Simulation summary

Crystal	Space group	Case	Theory	Result
Al3B3N3P2As	P1	-	r2SCAN meta-GGA	energy of formation -0.5 eV per atom
Mg2HgZnS4	Cm	-3% biaxial strain in the (010) plane	DD-RSH-CAM	computed band gap 3.1 eV